Computed values

| formula | space group | case | method | remark | result |
|---|---|---|---|---|---|
| VTl2F6 | Fm-3m, No. 225 | - | PBEsol+SOC | - | largest on-site spin moment 0.962 Bohr magnetons; maximum magnitude of the site-projected orbital moment 0.068 Bohr magnetons |
| Al2Ti5 | C2/m, No. 12 | at 12 GPa | r²SCAN | without LO-TO splitting | highest phonon wavenumber at q = 0 (without LO–TO splitting) 371 cm^-1 |
| CoZr2Si2 | C2/m, No. 12 | +1.6% uniaxial strain along [010] | HSE06 | - | cell volume per atom 16 Å³ per atom |
| CaSr4Ba | P4/mmm, No. 123 | - | PBEsol | - | compression modulus 12 GPa |
| BiIrTi6 | Pm-3, No. 200 | - | LDA | doubtful: it includes the strain energy of another functional's geometry | formation energy from the elements -0.4 eV per atom |
| cubic double perovskite TaAlSr2O6 | - | +1.2% uniaxial strain along [001] | HSE06+BSE | - | lowest direct exciton binding energy 0.680 eV; n_BSE(589 nm) 2.116 |
| ZrBa2Li2S5 | C2/m, No. 12 | +1% biaxial strain in the (001) plane | HSE06 | - | calculated electronic band gap 1.9 eV |
| Ru5Mo2W | Fmm2, No. 42 | - | PBEsol | - | Debye temperature from elastic constants 476.5 K |
| Al4NAs2Bi | I-4, No. 82 | - | HSE06 | without LO-TO splitting | highest phonon wavenumber at q = 0 (without LO–TO splitting) 558 cm^-1 |
| SnSrCs2Te4 | I-42m, No. 121 | - | HSE12s | - | calculated electronic band gap 2.1 eV |
| Cd2HgTe3 | Pmn21, No. 31 | on the lattice of PbCd2Te3 | GW (G0W0@r2SCAN) | - | calculated minimum direct band gap 1.660 eV |
| Al2In3P5 | R3m, No. 160 | - | HSE06 | - | conduction-band effective mass 0.36 m_e |